Computed values

(V_O + F) near the interface of β-Ga2O3(-201) with overlying amorphous Al2O3, 1.0 Å from interface 2 on the amorphous Al2O3 side | HISS (remark: one site in one model; not checked against measurements) | dissociation energy for release of a free F atom, defect charge q = +1 in both initial and final states 7.81 eV
V_O–F complex near the Al2O3/4H-SiC(0001) interface, a-Al2O3, 0.8 Å from interface 1 with the Si-terminated (0001) face of 4H-SiC | DFT (r2SCAN) (remark: one site in one model; not checked against measurements) | dissociation energy for release of a free F atom, defect charge q = +1 in both initial and final states 6.93 eV
F-decorated O vacancy near the SiO2/Si(001) interface in model 3, 5.6 Å from interface 1 on the amorphous SiO2 side | HISS (remark: one site in one model; not checked against measurements) | dissociation energy for release of a free F atom, defect charge q = 0 in both initial and final states 4.74 eV | F binding energy with respect to the isolated atom, Fermi energy at the centre of the Si band gap (positive if binding is favourable) 5.23 eV | fluorine binding energy referenced to the free atom for a Fermi level at the silicon conduction band edge (positive when bound) 4.74 eV
F at an O vacancy near the interface of SiO2 with Si-strained Si0.75Ge0.25(001), 5.6 Å from interface 1 on the amorphous SiO2 side | HISS (remark: one site in one model; not checked against measurements) | dissociation energy for release of a free F atom, defect charge q = 0 in both initial and final states 4.69 eV | binding energy relative to an isolated F atom (positive if bound) with the Fermi level at the valence band maximum of Si0.75Ge0.25 5.59 eV | E_bind(F) (isolated-atom reference, exothermic positive, EF at midgap of Si0.75Ge0.25) 5.00 eV | binding energy relative to an isolated F atom with the Fermi level at the conduction band minimum of Si0.75Ge0.25 (positive = bound) 4.69 eV
N dangling bond (backed by two Si) with added F near the interface of Si3N4 on the polar faces of Al0.25Ga0.75N, interface 2, Al0.25Ga0.75N (000-1) (N face)/amorphous Si3N4, d = 4.6 Å into the Si3N4 | DFT (r2SCAN) (remark: one site in one model; the site was built around H, so may be tight; a lower structure may be missing; a nearby site is lower; a lower state of another sort isn't counted; not checked against measurements) | dissociation energy for release of a free F atom, defect charge q = 0 in both initial and final states 2.48 eV
F added to a regular Si-Si bond near the interface of SiO2 on unstrained Si0.25Ge0.75(001), Si0.25Ge0.75 side of interface 2, d = 0.7 Å | DFT (r2SCAN) (remark: one site in one model; the passivant doesn't stay bonded at the defect; the defect moves or rebonds away from this site; not checked against measurements) | binding energy relative to an isolated F atom (positive if bound) with the Fermi level at the valence band maximum of Si0.25Ge0.75 4.14 eV | E_bind(F) (isolated-atom reference, exothermic positive, EF at midgap of Si0.25Ge0.75) 4.38 eV | binding energy relative to an isolated F atom with the Fermi level at the conduction band minimum of Si0.25Ge0.75 (positive = bound) 4.62 eV